First-principles data

formula & symmetry & case & functional & remark & result \\
\hline
wurtzite Al0.67Sc0.33N containing 16.7 at.% boron relative to total cations & - & no applied stress, one SQS realization with cell contents Al24Sc16B8N48 & DFT-LDA & - & static dielectric tensor component ε11 = ε22 at constant strain (3 ∥ c) 11.52; ε33^S (static) 17.72 \\
bond-breaking step that turns adsorbed HCN into adsorbed CN plus hydrogen adatom on N/Ti-terminated TiN(100) & - & - & rev-vdW-DF2 & not checked against measurements & energy change of the surface reaction, each species adsorbed on its own 0.01 eV \\
a-InGaZnO4 model prepared by cooling at 3 K/ps & - & O atom (neighbours Ga at 1.85 Å (which has 3 O), In at 2.18 Å (5 O), In at 2.20 Å (6 O); 3.18 Å from the defect) at an O vacancy (charge +1; the missing O was bonded to 1 Ga and 3 Zn; nearest metals Ga at 1.8 Å, Zn at 2.1 Å, Zn at 2.9 Å, Zn at 3.1 Å and Ga at 3.3 Å) & LAK on r2SCAN geometries & a learned potential made the glass; it may ionize in a larger cell; this form is never the stable one in HSE06 & s-channel spin population in the atom's projector augmented-wave sphere 0.005 electrons; p spin population ρp inside the atom's PAW sphere 0.057 electrons \\
[Cd(H2O)7]²⁺ + C3H3N2⁻ = [Cd(C3H3N2)(H2O)5]⁺ + 2 H2O (aqueous) & - & ligand, in any protonation state: pyrazole & ωB97M-V/SMD//B3LYP-D4 with no outer waters & this method missed its lab check; the method's mean absolute error on like measurements is 8.1 log units & log10 of the stability constant at 25 °C 12.5; standard-state reaction Gibbs free energy (25 °C) -71.6 kJ mol⁻¹ \\
atomic chlorine adsorbate on unpassivated RuAl(110) & - & 1.00/nm² coverage & vdW-DF2 & the same calculation in r2SCAN+rVV10 missed its lab check & binding energy to the surface (negative if bound) -3.15 eV; E_ads (vs. ½ Cl2) -2.01 eV \\
Au2BaIn2 & Pnma & structure optimized with r2SCAN, axes chosen so that c > a > b & r2SCAN meta-GGA & - & ballistic-limit conductance per cross-sectional area, current crossing the (111) plane 0.441 ×10¹⁵ S/m² \\
the reaction CH3CHCH3* → CH3CCH3* + H* on Ni/Si-terminated NiSi(111) & - & - & RPBE//rev-vdW-DF2 & the barrier may be too low, as DFT didn't follow the whole path & activation barrier relative to the adsorbed reactant 1.53 eV \\
gaseous Sn(GeH3)Cl3 & - & name: trichloro(germyl)tin & ωB97M-V//ωB97X-D3(BJ) & - & energy change on structural relaxation of the cation after vertical ionization -0.74 eV; E(anion, optimized) − E(anion, neutral geometry) -1.27 eV \\
polar orthorhombic (Pca21) Hf0.75Zr0.25O2 with Sr on 3.12% of the cation sites and compensating vacancies on 1.56% of the O sites & - & stress-free, one quasi-random Hf23Zr8SrO63 cell, single domain, axis 1 the long one and 3 along the polarization as counted from fluorite & HSE06 hybrid DFT & not checked against measurements & e33 piezoelectric coefficient -1.28 C/m2; e31 piezoelectric coefficient -1.74 C/m2; e32 piezoelectric coefficient -1.56 C/m2; e15 piezoelectric coefficient -0.31 C/m2; e24 piezoelectric coefficient 0.49 C/m2 \\
[RuO3(OH)(H2O)] dissolved in water & - & trigonal bipyramidal, doublet & ωB97M-V/SMD//B3LYP-D4 with 12 explicit outer waters & spin-contaminated & avg. total IAO charge on outer H₂O 0.16 e \\
amorphous SiO2 film surface with an areal OH density of 4.1/nm² & - & reaction O-H* + Ru(PhEt)(Et-chd) → O-Ru(PhEt)(Et-chd·H)* (Ru(PhEt)(Et-chd) = (1-ethyl-1,4-cyclohexadiene)(ethylbenzene)ruthenium) at a full inhibitor layer of trimethoxy(propyl)silane (bound by Si(nPr)(OMe)3 + H* → SiC5H13O2* + CH4O; 2.8 per nm²), supercell area 1.45 nm², p_gas = 10 Pa & transition-state theory on HSE06-D3(BJ)//r2SCAN+rVV10 & not checked against measurements; a structure isn't fully relaxed; crowded by its periodic images; from a constrained structure, not a true saddle; one patch of a glass that a learned potential made; the slab has a lower form; with estimated vibrations & log k (base 10, k in s⁻¹) for the surface reaction from the adsorbed state at 250 °C -48.4 \\
AlSc & Pm-3m & oxygen trapped by the aluminum vacancy, O coordination: 1 Al + 4 Sc & r2SCAN meta-GGA & not checked against measurements & ZPE-uncorrected E_bind(O_i–vacancy) with attraction taken as positive 0.63 eV; interstitial O–vacancy binding energy including zero-point energy (positive = attractive) 0.62 eV \\